{"formula": "atomic Cl adsorbed on Si(111), with one OH on each top Si atom", "case": "adsorbate loading of 0.87 per nm²", "xc": "r²SCAN+rVV10", "remark": "a self-trapped state could be lower; the gap nearly closes, so it's sensitive to the cell and method; an idealized termination", "ΔE_vac on adsorption [eV]": 1.56, "absolute Hirshfeld spin moment of the adsorbate [μ_B]": 0.00}